Simulation summary

Crystal; Space group; System; Functional; Remark; Result
Ba2Mg3Si4; C2/m, #12; relaxed using the r2SCAN functional, b the shortest axis and c the longest; PBEsol + Boltzmann transport with a constant mean free path; the same calculation in r2SCAN missed its lab check; "1/(e·abs(mean RH)) at 295 K 1.31 ×10²² cm⁻³; Hall mobility per nm of mean free path at 295 K 0.815 cm²/(V s)"
gas-phase abstraction Ir(EtCp)(cod) + OH → Ir(cyclo[CH2CH2CHCHCH2CHCHCH])(EtCp) + H2O; -; cod: 1,5-cyclooctadiene; PBE0-D3(BJ)//ωB97X-D3(BJ); the same calculation in ωB97M-V missed its lab check on transition metals' reaction enthalpies; ΔrH(298 K) -110.4 kJ/mol
gas-phase dissociative ionization e⁻ + isoprene → CH2CHCCH2 + CH3⁺ + 2 e⁻; -; parent molecule: 2-methyl-1,3-butadiene; r2SCAN-D4//ωB97X-D3(BJ); -; thermodynamic threshold (T = 0 K) 13.56 eV
TiO2 (rutile phase, 8-f.u. supercell, 1 Ti replaced with Zr); -; (001) epilayer, in-plane biaxial strain 0%, space group C2/m, rutile prototype axes a ≤ b, monodomain, strain clamped, T = 0 K; LDA; "the same calculation in r2SCAN+rVV10 missed its lab check; undoped rutile TiO2 comes out much too soft"; "smallest principal value of the zero-frequency dielectric tensor 134; second-largest principal static dielectric constant 154; maximum static dielectric eigenvalue ε_max 242"
amorphous In-Ga-O with In:Ga = 3:1; -; "O atom (bonded to 4 In; 3.85 Å from the defect) at interstitial H (charge -1; as a hydroxyl; nearest metals In at 2.6 Å, In at 2.6 Å, In at 3.2 Å, Ga at 3.2 Å and In at 3.3 Å)"; HSE06 on r2SCAN geometries; "such values missed their lab check; a learned potential made the glass; it may ionize in a larger cell; metals trap two of the electrons, and in HSE06 such forms are almost never as stable as charge +1"; oxygen-17 quadrupolar coupling C_Q 2.41 MHz
tetragonal PbTiO3; P4mm, #99; H_O, substitutional site 1b, coordination number 1 with Ti ligands, mean bond length at the site 1.76 Å; r²SCAN; -; hydrogen Bader net charge at a total defect charge of +1 -0.55 e
CHCC(C)CHCHC adsorbed on Ir(211); -; -; r2SCAN+rVV10//rev-vdW-DF2; the same calculation in rev-vdW-DF2 missed its lab check; formation energy w.r.t. CH4(g) + H2(g) 7.95 eV
single Cu adatom on Cu(111) with a 3:1 Cu:Ge mixed surface layer; -; -; transition-state theory on RPBE with r2SCAN+rVV10's prefactor; "not checked against measurements; the added element's arrangement is assumed; only a scale, as the barrier is under 3 kT"; "hopping rate per path in the easiest direction at 250 °C 1.7e+11 s⁻¹; hopping rate per path in the easiest direction at 400 °C 2.8e+11 s⁻¹"
reaction Ru(CH2CHCHCH2)(PhEt)* → Ru(cyclo[C(CH2CH2)CHCHCHCHCH])(CH2CHCHCH2)* + H* on Ru(10-15); -; PhEt: ethylbenzene; harmonic transition-state theory on RPBE//rev-vdW-DF2; "a bond is so stretched that an adsorbate may be little more than its pieces; DFT didn't follow the whole path; further bonds break past the saddle"; base-10 logarithm of the per-site reverse rate constant in s⁻¹ at 300 °C and unit coverages -6.0
Si-O cleavage in SiF3-OPO(OH)2 (cluster model of PSG, etchant: HF, solvent: water); -; with 3 extra explicit water molecules and 1 M etchant, via an associative route; ωB97M-V/SMD//B3LYP-D4; this method missed its lab check; "free energy of adduct intermediate IM3 with respect to the isolated reactants at 25 °C -26.9 kJ/mol; free energy of the fourth transition state (Si–O bond breaking with hydrogen transfer) with respect to the isolated reactants at 25 °C -25.7 kJ/mol; Gibbs free energy change from the separated reactants to the product complex at 25 °C -33.2 kJ/mol"
tetragonal BaTiO3; -; Mo_Ba, using elemental reference phases for the atomic chemical potentials; rev-vdW-DF2 with HSE06 band edges; "the perfect host is probably unstable at 0 K; not checked against measurements"; "E_form (EF at midgap) 3.53 eV; defect charge state q (EF at midgap) 4 e"
[AuCl4]- in aqueous media; -; singlet, square-planar structure; B3LYP-D4/C-PCM with no outer waters; -; highest vibrational wavenumber in the harmonic approximation 330 1/cm
amorphous organosilicate dielectric (SiCOH) containing one -CH3 group per silicon atom (simulated as Si22C22O33H66); -; reaction Si-CH3 + H2 → Si-H + CH4 of one molecule with one Si-CH3 bond, attack on Si bonded to 3 O and 1 C, cleaving one typical 1.85 Å bond to C that carries 3 H and 1 Si, at 110°, 111° and 112° to that bond; PBE0-D3(BJ) on r2SCAN+rVV10 geometries; "not checked against measurements; the glass is a bond-switching model"; pre-reactive complex energy relative to the separated reactants (free molecule and empty glass) -0.02 eV
amorphous Si3N4 with 4.3×10¹⁴ cm⁻² NH2 and 4.3×10¹⁴ cm⁻² NH; -; reaction SiH2I2 → SiH2I* + I*, slab cell with a surface area of 1.16 nm²; r2SCAN+rVV10; "one patch of a glass that a learned potential made; the slab has a lower form"; "Bader net atomic charge of the reacting Si at the saddle point 2.51 e; Bader net atomic charge of the reacting I at the saddle point -0.62 e"
wurtzite GaN with La on 33.3% of the cation sites; -; stress-free, one quasi-random Ga32La16N48 cell; PBEsol; not checked against measurements; "lattice parameter a 3.431 angstrom; lattice parameter c 5.507 angstrom"
the product complex of the gas-phase abstraction TiI4 + CH3 → TiI3 + CH3I; -; doublet; ωB97X-D3(BJ); -; "length of the Ti–I bond that is cleaved in the reaction 2.70 angstrom; bond order (Mayer) of the Ti–I bond broken on going from reactants to products 0.63; C–I separation for the bond created by the reaction 2.12 angstrom; Mayer bond order of the C–I bond formed in the reaction 1.02"